{"formula": "Si(100)-(2×1) with the dangling bond of every dimer atom saturated by one H", "case": "Mn atom (in C7H9Mn; bonded to 5 C, and to Si of the surface) of the adsorbed product of the step Si-H* + Mn(EtCp)2 → Si-Mn(EtCp)* + EtCpH, at a coverage of 0.85/nm²", "xc": "HSE06 ΔSCF on r²SCAN+rVV10 geometries", "remark": "its lab check passed, but had no case like this; its calibration, in a metal, may not carry over; the product may have lower forms; less sure, as electrons probably drifted into a level that the hole pulls down; about the mean of a spin-split line; less sure for a transition metal in a compound", "Mn 2p3/2 binding energy (referenced to the vacuum level of the adsorbate-free surface, calibrated to one measured line) [eV]": 645.63}